DFT results

otherwise adsorbate-free Si$_{0.5}$Ge$_{0.5}$(001) 2×1 surface, epitaxially strained to Si (−2.0%), reaction H* + H* → H2(g) (recombinative desorption) at neighbouring atoms of two dimers in one row (Si-H and Ge-H), surface cell area 2.36 nm²; transition-state theory on HSE06-D3(BJ)//r2SCAN+rVV10 (remark: r2SCAN+rVV10 missed its lab check on barriers; a higher saddle may lie on the way; its electronic state is in doubt; one random arrangement of the alloy); log10 of the rate constant in s⁻¹ at 400 °C -4.3; log10 of the rate constant in s⁻¹ at 600 °C 0.0; log10 of the rate constant in s⁻¹ at 800 °C 2.6; log10 of the rate constant in s⁻¹ at 1000 °C 4.5